Simulation summary

DFT (LDA) run on ordered Cs0.5K0.5OsF6 [R-3m] (remark: doubtful: it includes the strain energy of another functional's geometry) finished: CsOsF6–KOsF6 mixing energy (R-3m endmembers as reference) = 2.544 meV/atom